TaWTe4 (P-6m2), antimony replacing tellurium (next to 3 Ta), with 25% antimony by DFT (PBE) (remark: doubtful: the average over energy may be far from the value at the Fermi level itself, and can even change the other way) -> density of states within about 0.4 eV of the Fermi level 0.431 states/eV per atom
HfZr3N4 (Fmmm) by r²SCAN+rVV10 -> density of states within about 0.4 eV of the Fermi level 0.298 states/eV per atom